Calculated properties

[r2SCAN on r2SCAN+rVV10 geometries] OH-terminated m-HfO2(-111) (terminal OH: 2.3 nm⁻², bridging OH: 2.3 nm⁻²), surface Hf atom (bonded to 6 O, and to Br of the adsorbate; 1.8 Å below the adsorbate-free surface's top heavy atom) beside the adsorbed product of the step O-HfBr3* + H2O → O-HfBr2(OH)* + HBr (earlier: HfBr4 binds at O-H and loses Br as HBr), adsorbate coverage of 0.76 per nm² (remark: the product may have lower forms): Bader charge of Hf (ground state) = 2.63 e, Bader charge of Hf (with the core hole, counting its charge) = 2.75 e